First-principles data

## double perovskite strontium copper tungstate, (100) surface plane, slab thickness = 10.7 Å
GGA-PBEsol results
surface energy per unit area: 0.99 J m-2

## YB<sub>2</sub>C<sub>2</sub> [I4/mcm, no. 140], (101) surface plane, slab thickness = 12.7 Å
WC results
remark: doubtful: it includes the strain energy of another functional's geometry
surface energy per unit area: 2.02 J m-2

## Al<sub>5</sub>PAsSb<sub>3</sub> [R3m, no. 160], (11-20) surface plane, slab thickness = 8.4 Å
rVV10 results
remark: doubtful: it includes the strain energy of another functional's geometry
surface energy per unit area: 0.66 J m-2

## AuGaS<sub>2</sub> [R-3m, no. 166], (11-20) surface plane, slab thickness = 7.2 Å
r²SCAN results
surface energy per unit area: 0.17 J m-2